Simulation summary

formula & case & functional & remark & change in transition-state energy from the clean surface, with both energies relative to the gas [eV] \\
\hline
reaction Ru(EtCp)(dmpd)* → Ru(cyclo[C(CHCH3)CHCHCHCH])(dmpd)* + H* on Ru(0001) precovered with 10.1 H per nm² & 1.59 nm² cell, dmpd: 2,4-dimethylpentadienyl & RPBE//rev-vdW-DF2 & the search may have missed a lower arrangement of the layer & 0.45 \\